DFT results

ωB97X-D3(BJ) predicts that the abstraction reaction MoOCl₃ + SiCl₃ → MoOCl₂ + SiCl₄ in the gas phase has a first product's Hirshfeld charge on molybdenum of 0.73 e, a r(Si–Cl) for the bond formed in the second product of 2.02 Å, a second-product Mayer bond order for the newly created Si–Cl bond of 1.25 and a Hirshfeld charge of the silicon atom in the second product of 0.34 e.